{"compound": "L10 AuAg", "space_group": "P4/mmm", "system": "+1.5% uniaxial strain along [100]", "method": "PBE", "DOS near E_F (about ±0.2 eV) [states/eV per atom]": 0.290, "average Fermi velocity [10⁵ m/s]": 12.29, "ΔE vs. the undeformed cell [meV/atom]": 0.668, "applied uniaxial stress (σ > 0 for tension) [GPa]": 0.797}